First-principles data

1. α-cristobalite SiO2(101) with 4.9 single silanols per nm², band of the antisymmetric C-H stretch of CH3 bonded to N (the higher in wavenumber of 2 such; 5 modes per cell) at the reacting site before the step O-Mo(NMe2)3* → O-MoH(NMe2)2* + MeN=CH2 (earlier: Mo(NMe2)4 binds at O-H and loses NMe2 as HNMe2), 1.6 nm² cell: rev-vdW-DF2 mean length of the bonds involved in the stretch 1.100 angstrom